DFT results

- MoNbSSe$_3$ (P3m1), Br$_{\mathrm{Se}}$ (site 1 of 3), substitution level 1/12: optB88-vdW substitution energy 0.25 eV
- Ge$_2$Si (C2/m), Sb$_{\mathrm{Ge}}$ (next to 3 Ge and 1 Si), +0.5% biaxial strain in the (001) plane (cubic {311}), 1 in 24 substituted: DFT (PBEsol) substitution energy 0.76 eV
- Ge2SiN4 (Pm), O substituting for N (site 4 of 8), 1 in 16: MACE-MPA-0 (machine-learned potential) substitution energy -1.91 eV
- Al4PAs2Sb (Pm), Te substituting for Sb, 1 in 4: DFT (PBE) (remark: doubtful: it includes the strain energy of another functional's geometry) substitution energy 0.35 eV
- Ge$_3$Si$_5$ (R3m), C$_{\mathrm{Ge}}$ (site 3 of 3), substitution level 1/12: DFT (PBEsol) substitution energy 1.70 eV
- As$_2$CNbTi$_2$ (P3m1), Mn$_{\mathrm{Ti}}$ (6-fold site), substitution level 1/8: SevenNet-0 (machine-learned potential) substitution energy 1.32 eV
- WRuSi (P31m), As substituting for Si (3-fold site), 1 in 9: PET-OMat-S (machine-learned potential) substitution energy 1.17 eV
- AlAs$_3$Ba$_3$ (Cmce), Cs$_{\mathrm{Ba}}$ (7-fold site), substitution level 1/12: PET-OMAD-S+D3(BJ) (machine-learned potential) substitution energy 1.90 eV
- Ga3P2As (P3m1), Al substituting for Ga (next to 4 P), 1 in 12: MS2 (remark: doubtful: it includes the strain energy of another functional's geometry) substitution energy -0.73 eV
- GeSb$_2$SeTe$_3$, Bi$_{\mathrm{Te}}$ (next to 3 Ge) in a sheet, substitution level 1/12: MACE-MPA-0 (machine-learned potential) substitution energy 0.80 eV
- CNNbTa (Pmm2), Pb$_{\mathrm{Nb}}$, substitution level 1/8: PET-OMAD-S (machine-learned potential) substitution energy 5.64 eV
- Ga$_2$In$_2$Se$_3$Te (P3m1), As$_{\mathrm{Se}}$ (site 1 of 3), substitution level 1/12: MACE-MPA-0+D3(BJ) (machine-learned potential) substitution energy 1.26 eV